With PBE, we obtain for Ga3Li (R-3m) (under -1.6% of biaxial strain in the (111) plane) a unit-cell edge length a of 5.681 Å and a cell parameter along the c axis of 7.191 Å.

With MACE-MPA-0 (machine-learned potential), we obtain for the (100) facet of Cu2TlTe2 (I4/mmm) (5.9 Å film) a surface formation energy of 0.25 J/m2.

With HSE06@PBE, we obtain for a 2D sheet of B2O3 (R-3c) (4 layers) a conduction band minimum below the vacuum level of 1.87 eV.

Calculations on the (100) surface of Cd2HgTe3 (I-4m2) (7.1 Å film) with WC yield an IP of 5.18 eV.

Calculations on the neutral O vacancy (VO) (next to 3 Al and 1 Ga) in CuGaAl4O8 (F-43m) (28-atom cell) with vdW-DF-cx yield an electronic density of states near the Fermi level (within about 0.4 eV) of 0.050 states/eV per atom.

Calculations on Bi substituting for Te (site 3 of 6) in Hg2ZnTe3 (P1) (1 in 12) with r²SCAN yield a ΔE_sub of 1.50 eV.

Calculations on YSc2Al3N6 (Cm) with PBE yield a cell volume per atom of 11.1 Å3/atom.

Calculations on a 2D sheet of BiCl3 with r²SCAN yield a conduction band minimum below the vacuum level of 4.22 eV.

With vdW-DF-C09, we obtain for a neutral Pt-on-Si antisite in Pt4GeSi (C2/m) (24-atom cell, from the pure elements) (remark: doubtful: it includes the strain energy of another functional's geometry) a formation enthalpy of 3.86 eV.

With SevenNet-0 (machine-learned potential), we obtain for BiSb3Sn4O14 (R-3m) a cell volume per atom of 13.7 Å3/atom.

With SevenNet-0 (machine-learned potential), we obtain for BaNi2P2 (I4/mmm) a formation enthalpy of -0.80 eV per atom.

With PBEsol, we obtain for the (110) surface of HfTiGe2Si2 (F222) (6.5 Å film) a WF of 4.64 eV.

With PBE, we obtain for the (10-10) facet of Hf2S (P6_3/mmc) (11.7 Å film) a surface formation energy of 2.04 J/m2.

Calculations on Rh3Co2Ni (R32) with WC (remark: doubtful: it includes the strain energy of another functional's geometry) yield an excess enthalpy over a mechanical mixture of P-6m2 RhCo and P-6m2 RhNi of -4.093 meV per atom.

Calculations on the (10-10) facet of Pb4S3Se (R-3m) (3.6 Å film) with r²SCAN (remark: doubtful: it includes the strain energy of another functional's geometry) yield a surface formation energy of 0.47 J/m2.

Calculations on Zr2TaNbN4 (Pmm2) with PET-OMAD-S (machine-learned potential) yield a Voigt–Reuss–Hill shear modulus of 149.1 GPa, a Hill Young's modulus E_H of 377.1 GPa and a Poisson's ratio (Voigt–Reuss–Hill average) of 0.265.

Calculations on BiRuO3 (R3c) with RPBE yield an electronic density of states near the Fermi level (within about 0.2 eV) of 0.670 states/eV per atom.

Calculations on PdAu3 (I4/mmm) with r²SCAN yield an electronic density of states near the Fermi level (within about 0.2 eV) of 0.298 states/eV per atom and a Fermi velocity averaged over the Fermi surface of 9.951 10⁵ m/s.

Calculations on a sheet of TiPS3 (R-3) (1 layer) with PBE+D3(BJ) (remark: doubtful) yield a DOS at the Fermi level of 0.586 states/eV per atom, a DOS spin polarization near E_F of 23.63 % and a maximum site-projected spin moment of 0.518 μB.

With PBE+D3(BJ), we obtain for a neutral In antisite on the Ga site (InGa) in InGaSe2 (P-6m2) (32-atom cell, from the pure elements) a formation enthalpy of 0.17 eV.

Calculations on the (001) facet of Si (4.1 Å film, hydrogen-capped) with AM05 yield a conduction band minimum below the vacuum level of 3.41 eV.

Calculations on the neutral Li interstitial (Li_i) in rocksalt ScAs (32-atom cell, Sc-rich) with r²SCAN yield a formation enthalpy of 0.58 eV.

Calculations on the (11-20) surface of Sn2SeTe (R-3m) (4.3 Å film) with revPBE (remark: doubtful: it includes the strain energy of another functional's geometry) yield a surface formation energy of 0.06 J/m2.

Calculations on substitutional Cl on the S site (ClS) (site 1 of 4) in Cd3Zn3S4Se2 (P3m1) (1 in 12) with PBE yield a unit-cell edge length a of 4.097 Å, a cell parameter along the c axis of 20.36 Å, a mean distance between the dopant and its 4 nearest neighbours of 2.737 Å and a volume change per atom of 1.897 %.

With PBE, we obtain for In6P4SbAs (Pm) (remark: doubtful: it includes the strain energy of another functional's geometry) a formation enthalpy of -0.17 eV per atom.

With GW (G0W0@PBE), we obtain for HfZrO4 (Pc) a calculated band gap E_g of 5.51 eV.

With HSE06, we obtain for a neutral Zn antisite on the Mg site (ZnMg) in MgZnSi2N4 (Pc) (32-atom cell) a calculated largest energy gap near the Fermi level of 4.915 eV and a calculated HOMO-LUMO energy gap ΔE_HL of 4.915 eV.

Calculations on a neutral Ti vacancy (site 1 of 2) in Ti3W3C5 (Cm) (33-atom cell, from the pure elements) with r2SCAN+SOC (remark: doubtful: it includes the strain energy of another functional's geometry) yield a formation enthalpy of 4.82 eV.

With PBE, we obtain for a sheet of SnBiSbTe4 an IP of 5.05 eV.

With MACE-MPA-0 (machine-learned potential), we obtain for CaCu5-type YCo5 a formation enthalpy of -0.10 eV per atom.

Calculations on a 2D sheet of SnSb2S2Te2 (under -0.5% of biaxial strain in its plane) with HSE06 (remark: doubtful) yield an IP of 4.66 eV.

With PET-OMAD-S (machine-learned potential), we obtain for substitutional Cd on the In site (CdIn) in InP (1 in 16) a ΔE_sub of 0.70 eV.